r2SCAN gives NaSr2Ta3O9 [P-3m1] a DOS within ~0.4 eV of E_F of 0.194 states/eV per atom.
LDA predicts that Cu3Au-type Ni3Sn has a DOS within ~0.4 eV of E_F of 0.859 states/eV per atom.
HSE06 gives a Nb_Ta center (site 3 of 3) in Ta5Ru3 [P4/mmm] (on 1 of 20 sublattice sites) (remark: doubtful: the cells may differ in a second way, such as a distortion that only some of them made, so their differences needn't come from the stated change) a DOS within ~0.4 eV of E_F of 0.654 states/eV per atom.
HSE12 predicts that Sc2SiTe [R-3m] has a DOS within ~0.4 eV of E_F of 0.103 states/eV per atom.
rVV10 gives Ta2Ti3Pt3 [Cmmm] a DOS within ~0.4 eV of E_F of 1.039 states/eV per atom.
BEEF-vdW gives TiTaPtAl3 [Amm2] a DOS within ~0.4 eV of E_F of 0.487 states/eV per atom.
r2SCAN predicts that a neutral Te-on-As antisite in Pd7ZnAs2Te2 [I4/mmm] (24-atom cell) has a DOS within ~0.4 eV of E_F of 0.389 states/eV per atom.
PBEsol gives an O_i⁰ center in Ta4Nb4CN3 [P3m1] (48-atom simulation cell) a DOS within ~0.4 eV of E_F of 0.404 states/eV per atom.
LDA predicts that a Sr_K center in potassium hexafluoroplatinate(V) [R-3m] (25% Sr substitution) has a DOS within ~0.4 eV of E_F of 0.860 states/eV per atom.
v2-sregTM gives ZrCoSi [Pnma] a DOS within ~0.4 eV of E_F of 0.693 states/eV per atom.
HSE06 predicts that Pd substituting for Ag (site 3 of 4) in Co3Ag2 [P3m1] (25% Pd) (remark: doubtful: the cell isn't fully relaxed) has a DOS within ~0.4 eV of E_F of 0.300 states/eV per atom, a spin polarisation near the Fermi level of -23.22 %, a net μ_spin per cell of 12.93 Bohr magnetons and a largest atomic spin magnetic moment of 2.280 Bohr magnetons.
HSE06 gives Cu substituting for Ir in ZrIrRhIn [I-4m2] (1 in 8) a DOS within ~0.4 eV of E_F of 0.271 states/eV per atom.